Computed values

Q: What does hybrid DFT (HSE06) give for Be1 O3 Zn2 in Cmc2₁, No. 36?
A: The calculated band gap is 3.98 eV.

Q: What does QSGW give for In2SnTe in I-42d?
A: The calculated band gap is 0.32 eV.

Task: estimate the r2SCANh result for Mg16 O48 Rh1 Sn15 in R3, No. 146.
Answer: calculated band gap 1.55 eV

Q: What does DFT (PBEsol) give for Cs3CdTe3 in C2/m?
A: The calculated band gap is 0.96 eV.

Task: estimate the hybrid DFT (HSE06) result for Pt1 Si64 in R3̄m, No. 166.
Answer: calculated band gap 0.84 eV

Task: estimate the hybrid DFT (HSE06) result for Ga2 O5 Zn2 in R3m, No. 160.
Answer: calculated band gap 3.01 eV

Task: estimate the hybrid DFT (HSE06) result for kieserite (MgSO₄·H₂O).
Answer: calculated band gap 7.77 eV

Q: What does hybrid DFT (HSE06) give for spinel Ni₂GeO₄?
A: The calculated band gap is 3.88 eV.

Task: estimate the DFT (r2SCAN) result for TlBC4N4 in I41/a.
Answer: calculated band gap 5.38 eV

Task: estimate the GW (G₀W₀@r2SCAN) result for Na2 O10 Sm2 Ti3 in I4/mmm, No. 139 (remark: 4f levels left out).
Answer: calculated band gap 4.15 eV

Task: estimate the hybrid DFT (HSE06) result for pyrochlore La₂Ce₂O₇.
Answer: calculated band gap 4.14 eV

Task: estimate the hybrid DFT (HSE06) result for As4 In2 Sn1 Zn1 in I4̄2m, No. 121.
Answer: calculated band gap 0.49 eV